[scalar-relativistic Hartree-Fock] an isolated pair of neutral Na and Rb atoms, lowest electronic state found, head-on collision, by centre-of-mass energy (remark: not checked against measurements): distance of closest approach (at 1000 eV) = 0.4736 Å, distance of closest approach (at 3000 eV) = 0.309 Å
[r2SCAN+rVV10] clean TiN(100), reaction Ru(dmbd)(CO)3 → Ru(CO)3* + dmbd* (Ru(dmbd)(CO)3 = tricarbonyl(2,3-dimethylbutadiene)ruthenium) at a full inhibitor layer of aniline (bound by aniline → C6H6N* + ½ H2; 4.5 per nm²), A = 1.78 nm² per cell (remark: not checked against measurements; from a constrained structure, not a true saddle; its electronic state is in doubt; the inhibitors move aside, over an unknown barrier): activation barrier (from the adsorbed state) = 5.94 eV
[vdW-DF2] AlMeCl2 adsorbed on bare cubic TaN(100), distorted, associative (non-dissociative) adsorption at 0.65 nm⁻² (remark: the thin slab distorts; the surface is metastable, as it has a lower form): shortest bond from adsorbate Al to surface N = 1.88 Å
[r2SCAN ΔSCF on r2SCAN+rVV10 geometries] pristine aluminum (111) substrate, Mo atom (in Cl2MoO2; bonded to 2 Cl and 2 O, and to 3 Al of the surface) of reacted MoO2Cl2 (split into ClMo (on Al), 2 × O (on Al) and Cl (on Al)), θ = 0.91 nm⁻² (remark: not checked against measurements; other products may be lower; less sure for a transition metal in a compound): core-level Mo 3d5/2 binding-energy shift (relative to Mo bonded to 2 O and 2 Cl in gaseous MoO2Cl2, after adding the adsorbate-free surface's work function) = -8.01 eV, initial-state part of the Mo 3d5/2 shift (relative to Mo bonded to 2 O and 2 Cl in gaseous MoO2Cl2, after adding the adsorbate-free surface's work function) = -3.92 eV, final-state (screening) part of the Mo 3d5/2 shift (relative to Mo bonded to 2 O and 2 Cl in gaseous MoO2Cl2, after adding the adsorbate-free surface's work function) = -4.09 eV
[r2SCAN] interstitial oxygen in amorphous indium gallium zinc oxide (In:Ga:Zn = 2:3:1), at a site where it rests at charge 0 as a peroxide ion, with O bonded to Ga at 2.06 Å, Ga at 2.24 Å, In at 2.28 Å, and O bonded to In at 2.19 Å, In at 2.45 Å (remark: a learned potential made the glass; not checked against measurements, and a related check on crystals missed; a single hole may be bound too weakly; one site in one model): transition level below conduction band (0/-1) = 0.26 eV, transition level below conduction band (-1/-2) = 0.70 eV, transition level above valence band (0/-1) = 1.33 eV, transition level above valence band (-1/-2) = 0.89 eV
[r2SCAN+rVV10] 0.25 ML O(hcp)/Ru(0001)-(2×2), surface Ru atom (bonded to O and 9 Ru, and to Ga of the adsorbate; 1.1 Å below the adsorbate-free surface's top heavy atom; one of 2 alike) beside reacted GaCl3 (split into ClGa (on Ru) and 2 × Cl (on Ru)), θ = 0.99 nm⁻² (remark: other products may be lower): bond length Ru-O = 2.01 Å, shortest bond length Ru-Ru = 2.52 Å, longest bond length Ru-Ru = 2.84 Å, bond length Ru-Ga (to the adsorbate) = 2.75 Å
[r2SCAN with semicore states] amorphous In-Ga-O with In:Ga = 1:5, O atom (bonded to 4 Ga at 1.89 to 2.10 Å), melt-quench model no. 1, without defects (remark: such values missed their lab check; a learned potential made the glass): quadrupole coupling C_Q of ¹⁷O = -3.25 MHz
[optB88-vdW on rev-vdW-DF2 geometries] OH-terminated α-quartz SiO2(0001) with 9.7 geminal OH groups per nm², ordered monolayer of the aminosilane C14H16F17NSi (O-H* + R-SiMe2(NMe2) → O-SiMe2R* + HNMe2, R = 1H,1H,2H,2H-perfluorodecyl), areal density 1.95 nm⁻², 2-molecule supercell (remark: not checked against measurements): reaction energy per molecule (from the uncoated surface and the gas, negative if favourable) = -1.64 eV